DFT results

Compound	Symmetry	Case	Functional	Remark	Result
Ag4Al3	Immm, no. 71	-2% biaxial strain in the (001) plane	DFT (LDA)	-	electronic DOS in a window of about ±0.2 eV centered on the Fermi energy 0.251 states/eV per atom
MnCo	Pmma	+0.5% biaxial strain in the (001) plane	optB88-vdW	-	electronic DOS in a window of about ±0.2 eV centered on the Fermi energy 1.063 states/eV per atom; mean magnitude of the group velocity on the Fermi surface 2.685 10⁵ m/s; strain energy 0.915 meV per atom; average in-plane stress (tensile positive) 2.870 GPa
Zn6Ag2B	Fm-3m, no. 225	-	SCAN	doubtful	electronic DOS in a window of about ±0.2 eV centered on the Fermi energy 0.354 states/eV per atom
TiCuAl	Immm	on the lattice of TiAuAl	vdW-DF-cx	-	electronic DOS in a window of about ±0.2 eV centered on the Fermi energy 0.976 states/eV per atom
YMo2Al4	I4/mmm, no. 139	-	LDA (VWN)	-	electronic DOS in a window of about ±0.2 eV centered on the Fermi energy 0.510 states/eV per atom
CaLa2Zn	P4/mmm	-1.6% biaxial strain in the (100) plane	PBEsol+D3(BJ)	-	electronic DOS in a window of about ±0.2 eV centered on the Fermi energy 0.874 states/eV per atom; strain energy 2.066 meV per atom; average in-plane stress (tensile positive) -0.674 GPa
MAX-phase Mo2GaC	-	-2% uniaxial strain along [1-100]	DFT (LDA)	-	electronic DOS in a window of about ±0.2 eV centered on the Fermi energy 0.560 states/eV per atom
V2Ta	P-3m1, no. 164	-	TM	-	electronic DOS in a window of about ±0.2 eV centered on the Fermi energy 1.617 states/eV per atom; mean magnitude of the group velocity on the Fermi surface 2.886 10⁵ m/s